{"compound": "C2/c SnNb2O6(100) on Cmc21 Ca3Ti2O7(110)", "method": "r2SCAN+rVV10 with HSE06 band edges", "valence offset (film less substrate) [eV]": 1.65, "conduction offset (film less substrate) [eV]": 0.0973}
{"compound": "Ba2ZrO4 (001) [I4/mmm] on a Bi2Se3 (0001) [R-3m] substrate", "method": "r2SCAN+rVV10 with HSE06 band edges", "valence offset (film less substrate) [eV]": 0.163, "conduction offset (film less substrate) [eV]": 4.55}
{"compound": "NiTiO3 (0001) [R-3] on a MgTiO3 (0001) [R-3] substrate", "method": "r2SCAN+rVV10 with HSE06 band edges", "valence offset (film less substrate) [eV]": 1.12, "conduction offset (film less substrate) [eV]": 0.0223}
{"compound": "SrMg2Bi2 (10-11) [P-3m1] on a SiO2 (101) [I-42d] substrate", "method": "r2SCAN+rVV10 with HSE06 band edges", "valence offset (film less substrate) [eV]": 5.99, "conduction offset (film less substrate) [eV]": -1.27}